Compound, Symmetry, Case, Functional, Remark, Result
upward diffusion of subsurface boron at the Co/Si-terminated (100) facet of CoSi, -, "B areal density 1.3 nm⁻², from the energetically preferred site 2.15–4.3 Å below the surface to that in the top 2.15 Å", r²SCAN+rVV10 on rescaled rev-vdW-DF2 geometries, "not checked against measurements; the slab may have a lower magnetic state; metastable, as a structure with a displaced host atom lies lower; the saddle leads to a state with a displaced host atom; not the effective barrier, as the route passes a lower minimum that would trap the atom", "energy of the saddle point relative to the starting site, without zero-point energy 0.11 eV"
alpha-Al2O3, R-3c, "Hf on Al's site next to N on O's site, in its lowest form at each charge", DFT (r2SCAN), the supercell may bias an open shell's anisotropy; not checked against measurements, "algebraically smallest eigenvalue of Pij, the elastic dipole tensor, in the -1 charge state with EF at the valence-band edge (positive if the crystal expands) 11.9 eV; intermediate principal component of the defect elastic dipole in charge state -1, Fermi energy at the valence-band maximum, positive for a defect that expands the host 25.8 eV; P1 in the -1 charge state for EF = Ev (elastic dipole principal values ordered P1 ≥ P2 ≥ P3, positive for dilatation of the crystal) 31.9 eV"
near-interface V_Ga-H defect in an Al2O3/GaN(0001) stack, -, "at a depth of 3.4 Å in GaN, measured from interface 1 between its Ga face (0001) and Al2O3", hybrid DFT (HSE06), one site in one model; a metastable level; the defect moves or rebonds away from this site; includes a wider rearrangement of the stack; this method missed its lab check, defect transition level (+3/+2) above EV of GaN 1.68 eV; defect transition level (+2/+1) above EV of GaN 2.35 eV
Al3 Nb1, I4/mmm, "vanadium diffusing by the vacancy mechanism, on the Al sublattice, in a pair with one Al vacancy", optB86b-vdW on r²SCAN geometries, not checked against measurements, "Eb(solute–vacancy), with Eb > 0 for attraction 0.36 eV"
monoclinic HfO2, P21/c, "Si_Hf-Nb_Hf, μ_tot(q = 0) = 1 μB, μ_tot(q = -1) = 2 μB, q = -1 in a metastable atomic configuration", DFT (r2SCAN), this method missed its lab check, (0/−1) defect level above the top of the valence band 4.22 eV; (0/−1) defect level below the bottom of the conduction band 0.36 eV
Rh(CH2CHCH2)3 adsorbed on Rh(111) already carrying 1.9 CH2CHCH2 adsorbates per square nanometre, -, periodic surface cell of 1.57 square nanometres, r²SCAN+rVV10//rev-vdW-DF2, the same calculation in rev-vdW-DF2 missed its lab check on clean surfaces; the slab's lower magnetic state isn't used, ΔE_ads (negative for stable adsorption) -1.96 eV
"MFM capacitor at V = 0 (film: Pca21 ZrO2 (001), both electrodes: TiN (111) with Ti termination)", -, "8 cation planes thick, rock-salt TiN strained to fit the film, abrupt single-domain model, polarization counted from cubic fluorite, with 1/2 O removed and 1/2 F added for each outermost cation at its top interface, at the top electrode", LDA on r²SCAN+rVV10 geometries, "the same calculation in r2SCAN+rVV10 missed its lab check; a band edge is near the Fermi level in r2SCAN+rVV10, so carriers may spill into the film; electrons in the film probably pin an interface's barrier; includes any change in the interface's bonding", electron barrier change ΔΦn upon polarization switching (away from the electrode minus toward it) 0.03 eV
reconstructed clean β-Si3N4(0001) surface after adsorption of 0.7 HF molecules per nm², -, "reaction HF(g) → HF(surface, split or whole), in-plane supercell area: 1.50 nm2", RPBE//r²SCAN+rVV10, not checked against measurements; its edge-sharing tetrahedra may be unusually reactive, average ΔE of reaction over the coverage range from zero to the present coverage -3.62 eV